* Al1 Ga1 In2 N4 (Pm), +2% (010) biaxial strain: WC calculated min. direct gap 0.544 eV
* Mo1 N2 (P63/mmc): GW (G0W0@PBE) calculated min. direct gap 1.651 eV
* InAlN2 (Pmc21): r²SCAN0 calculated min. direct gap 3.562 eV [experiment: Al0.5In0.5N (alloy, wurtzite, P63mc): optical gap = 2.56 eV (film, sputtered on sapphire, degenerate n-type 10^20-10^21 cm-3, Burstein-Moss shifted)]
* Hf1 Pb2 Se6 Ti1 (Pmm2): B3LYP calculated min. direct gap 1.687 eV